Calculated properties

DFT (PBE) predicts that Ge2Hg3MgSe8 in C2, no. 5 has a ΔH_mix relative to Hg2GeSe4 (I-4) and Mg2GeSe4 (I-4) of 0.283 meV per atom.